Within rev-vdW-DF2//r2SCAN+rVV10, initially bare tetragonal SrTiO3(001), SrO-ended, after adsorbing 7.4 HBr per nm² (1.21 nm² cell) (remark: a rebuilt layer, which a real surface needn't reach) is found to have a change in vacuum level on surface modification, aligned to the potential in the slab interior of 3.65 eV.
An In atom (bonded to 5 O and 1 H; to 6 O without the defect; 2.11 Å from the defect) at an O vacancy holding one H (charge -1; as H on metal; the missing O was bonded to 2 In, 1 Ga and 1 Zn; nearest metals Ga at 1.8 Å, In at 2.1 Å, In at 2.2 Å, Zn at 2.2 Å and In at 3.5 Å) in amorphous In-Ga-Zn oxide (In:Ga:Zn = 5:1:3) was studied in r²SCAN (remark: such values missed their lab check, which had only other elements; a learned potential made the glass; it may ionize in a larger cell; metals trap two of the electrons, and in HSE06 such forms are almost never as stable as charge +1), where its ¹¹⁵In nuclear quadrupole coupling constant (C_Q) equals 72 MHz and its η (EFG) equals 0.08.
CHCHCCHCHCHCO(a) → CHCHCCHCHCHC(a) + O(a) on the Rh(100) facet was studied in rev-vdW-DF2 (remark: not checked against measurements), where its ΔE_rxn (species adsorbed separately) equals 0.32 eV.
S on C's site next to Ti on Si's site in 4H-SiC in P63mc (in its lowest form at each charge) was studied in r²SCAN (remark: not checked against measurements), where its relaxation volume at charge +1, Fermi level at the top of the valence band equals 14.7 Å^3, its V_rel (q = +1, EF = CBM) equals 15.1 Å^3, its sensitivity of the defect formation energy to biaxial tensile strain in the (001) plane, charge state +1, electron chemical potential at the VBM equals -539 meV/%, its minimum ∂E_form/∂ε over orientations, uniaxial tension along [100] with lateral relaxation, charge state +1, Fermi level at Ev equals -218 meV/% and its maximum strain derivative of the defect formation energy over orientations, uniaxial tension along [100], charge state +1, Fermi level at the VBM equals -210 meV/%.
gaseous Ga(CH2tBu)Cl2 (name: dichloro(neopentyl)gallium) was studied in binary-encounter-Bethe (BEB) theory on G0W0 levels//ωB97X-D3(BJ) (remark: this method missed its lab check), where its maximum total electron-impact ionization cross section equals 23.6 Å².
Ir_B in Al7BN8 in Cm (ordered phase of the alloy) was studied in DD-RSH-CAM, where its nearest-neighbour Ir–N distance, charge state -4 equals 2.18 Å and its displacement of Ir from the lattice site in charge state -4 equals 0.78 Å.
Within r2SCAN on r2SCAN+rVV10 geometries, a surface Ta atom (bonded to 5 N, and to C of the adsorbate; 0.6 Å below the adsorbate-free surface's top heavy atom; one of 2 alike) beside intact adsorbed thiophene on clean, distorted cubic TaN(100) surface (adsorption density 0.65 nm⁻²) (remark: the thin slab distorts; the surface is metastable, as it has a lower form) is found to have a Bader charge on Ta in the ground state of 1.96 e and a Ta Bader charge (core-hole state, incl. hole charge) of 1.44 e.
Within rev-vdW-DF2, SiF2CH3 adsorbed on Si/Ti-terminated Ti5Si3(0001) (remark: the program warned about an electronic state) is found to have a shortest adsorbate-to-substrate Si–Ti bond distance of 2.60 Å, a shortest adsorbate-to-substrate F–Ti bond distance of 2.27 Å, a d(C–H) in the adsorbate of 1.10 Å, a d(C–Si) in the adsorbate of 1.88 Å and a d(Si–F) in the adsorbate of 1.69 Å.
Within r2SCAN+rVV10, O3 adsorbed on α-cristobalite SiO2(101) with 4.9 OCH3 per nm² (coverage 0.61 per nm², intact) (remark: at best metastable, as a reacted form is lower in r2SCAN+rVV10) is found to have a smallest interatomic distance between non-bonded adsorbate O and surface O atoms of 2.78 Å and a largest Δd(O-O) on adsorption of 0.007 Å.
The 14 O atoms (those within 4 Å of the defect) at an O vacancy holding one H (charge -1; as H on metal; the missing O was bonded to 3 In and 1 Ga; nearest metals Ga at 1.7 Å, In at 1.9 Å, In at 2.4 Å, In at 2.5 Å and In at 3.6 Å) in amorphous ternary oxide containing indium and gallium in a mole ratio of 3 to 1 was studied in r²SCAN (remark: not checked against measurements; a learned potential made the glass; it may ionize in a larger cell; metals trap two of the electrons, and in HSE06 such forms are almost never as stable as charge +1; without the cell's charged background, about 0.2 eV higher per unit of positive charge), where its mean initial-state chemical shift in O 1s binding energy with respect to the same sites in the defect-free host equals -0.12 eV.
Interstitial Cr in wurtzite AlN in P63mc (charge +3, 3 unpaired electrons, no free-carrier scattering, 1e20 defects/cm³, averaged over directions) was studied in PBEsol (partly with r2SCAN force constants) + T-matrix and Boltzmann transport (remark: the same calculation in r2SCAN missed its lab check on dopants that give free carriers; the defect's scattering is probably a little low; leaves out scattering by the defect's spin or reorientation), where its lattice thermal conductivity reduction at room temperature equals 60 % and its defect-induced thermal resistivity at room temperature equals 4.8 m K/kW.
Within PBEsol on r2SCAN geometries, Hf on Zr's site in amorphous Cu50Zr50 (mean over sites) (remark: not checked against measurements; a learned potential made the glass; only 1 site gave a value; sites were chosen for an easy hop of the host's atom) is found to have an Eb(solute–V_Zr), neighbouring pair, positive for attraction of -0.09 eV and a vacancy-mediated migration barrier into an adjacent Zr vacancy of 0.37 eV.
double-layer MoSSe with AbA BcB stacking order and S-terminated outer surfaces (planes S, Mo, Se, Se, Mo, S) (strain: +4% biaxial, stacking order: bottom → top, anions: uppercase) was studied in HSE06 on r2SCAN+rVV10 geometries (remark: not checked against measurements), where its valence-band maximum (VBM) at Γ vs. vacuum above the slab equals -6.081 eV, its VBM weight on layer 1 from the bottom equals 43 %, its VBM weight on layer 2 from the bottom equals 57 %, its CBM energy at the K point referenced to the top-surface vacuum level equals -5.104 eV, its layer-resolved CBM weight (layer 1, numbered bottom to top) equals 100 % and its layer-resolved CBM weight (layer 2, numbered bottom to top) equals 0.00 %.
Within HSE06 on r2SCAN geometries, an In atom (bonded to 5 O; to 4 O without the defect; 3.50 Å from the defect) at interstitial H (charge -1; as H on metal; nearest metals In at 1.8 Å, Zn at 2.1 Å, Ga at 2.7 Å, Zn at 3.1 Å and Ga at 3.5 Å) in amorphous phase of In-Ga-Zn-O with 3:2:1 cation stoichiometry (remark: such values missed their lab check, which had only other elements; a learned potential made the glass; usually not the lowest form at this charge) is found to have a ¹¹⁵In nuclear quadrupole coupling constant (C_Q) of -398 MHz.
Within r²SCAN, the Mo_W-H_i complex in tungstenite (tungsten disulfide) in P6_3/mmc (2H polytype, at the measured lattice, charge +1, Cs symmetry, local vibrational mode: the 3rd highest of 5) is found to have a fractional contribution of the defect's hydrogen atom to the kinetic energy of the mode of 0.95 and an inclination to the c axis of the motion of the hydrogen atom in the defect of 0 °.
Within transition-state theory on HSE06-D3(BJ) on r2SCAN+rVV10 geometries, one HF molecule on an unsupported monolayer of h-BN perforated by an N-centred four-atom vacancy cluster with 6 singly H-capped rim atoms (remark: not checked against measurements; rough, by a factor of ten or more; no tunnelling) is found to have a per-pore rate of crossing the membrane barrier as log₁₀(r/s⁻¹), from the free gas at 25 °C and 1 bar of 0.7 and a per-pore rate of crossing the membrane barrier as log₁₀(r/s⁻¹), from the free gas at 400 °C and 1 bar of 3.0.